Simulation summary

Calculations on HfTaN (1 0 0) (P4/nmm) (outermost layer half a layer of HfTaN, subsurface HfTaN) with r2SCAN yield a specific surface energy of 2.69 J/m2.
Calculations on a neutral Tm vacancy in TmRh3C (Pm-3m) (Tm-rich) with r2SCAN yield an E_form of 4.90 eV.